Computed values

r²SCAN+U gives Co2BiO6 [No. 162] a calculated band gap of 0.00 eV.